Compound  Space group  System  Functional  Remark  Result
AuGaSe2  P42/m  As substituting for Se, 1 in 16  AM05  -  net spin magnetic moment per cell 1 μB; largest atomic spin magnetic moment 0.564 μB
rhombohedral Cu₃Ni₂Ru₂  R3m, rhombohedral  (112̄0)-oriented surface, 3.9 Å film  HISS  -  electronic DOS in a window of about ±0.2 eV centered on the Fermi energy 0.264 states/eV per atom; spin polarization near the Fermi level -11.19 %
IrGaO4  I41md  -  DFT (LDA)  doubtful: it includes the strain energy of another functional's geometry  ΔHf -1.57 eV per atom
tetragonal CoCuLaP₂  I4̄m2, tetragonal  -  MACE-MPA-0 (machine-learned potential)  doubtful: it relaxed to a cell whose proportions differ from the given one's by over 8%  minimum optical phonon frequency ω_min at the Γ point (imaginary modes negative) 91.87 cm^-1
Y2Pt2Bi  P4/mbm  neutral Y vacancy, 30-atom cell  DFT-HSE06  -  electronic DOS in a window of about ±0.4 eV centered on the Fermi energy 0.360 states/eV per atom
tetragonal Pd₉TaMg₂  P4/mmm, tetragonal  point defect Zn(Mg), 1 in 8  DFT-HSE06  -  electronic DOS in a window of about ±0.4 eV centered on the Fermi energy 0.431 states/eV per atom
rhombohedral Sr₂SbBr  R3̄m, rhombohedral  (112̄0)-oriented surface, 4.7 Å film  BEEF-vdW  -  CBM depth below vacuum 3.06 eV
tetragonal ordered ZrIn₀.₅Al₀.₅  P4/mmm, tetragonal  neutral point defect v(Al), 32-atom cell, from the pure elements  DFT-HSE06  doubtful: it includes the strain energy of another functional's geometry  E_f 3.18 eV
cubic CuIrHfSc  F4̄3m, cubic  -  SevenNet-0 (machine-learned potential)  -  ΔHf -0.66 eV per atom
monoclinic TiCa₂SiSe₂O₁₂  C2, monoclinic  -  MACE-MPA-0 (machine-learned potential)  -  VRH shear modulus G 55.88 GPa; VRH-averaged elastic modulus E 144.2 GPa; maximum zone-centre vibrational frequency of the computational cell 704.2 cm^-1; energy relative to the composition-weighted average of CaTiSeO₆ and CaSiSeO₆ in their P312 forms 2.725 meV atom⁻¹; Poisson's ratio (Voigt–Reuss–Hill average) 0.290; longitudinal sound velocity vl (polycrystalline) 6.960 km/s
monoclinic Cu₃NiPt  C2, monoclinic  point defect Pd(Ni), 1 in 7  PET-OMat-S (machine-learned potential)  -  energy of substitution -0.35 eV
rhombohedral Be₂FrBO₃F₂  R32, rhombohedral  point defect N(O), 1 in 12  DFT-r2SCAN  -  net spin magnetic moment per cell 1 μB; largest atomic spin magnetic moment 0.494 μB